Calculated properties

wurtzite aluminum nitride, (B<sub>Al</sub> + Zr<sub>Al</sub>) complex, charge 0, spin 1/2, about C1 symmetry, nucleus: N with 4 Al at 1.90 to 1.92 Å, 3.5 Å from the atom with the most spin by PBEsol on HSE06 geometries => isotropic part of the nitrogen-14 hyperfine tensor 9.31 MHz, nitrogen-14 anisotropic hyperfine parameter (A∥ − a)/2 0.49 MHz, ¹⁴N nuclear quadrupole coupling constant 0.40 MHz, site spin magnetisation (Voronoi-cell integration) 0.025 electrons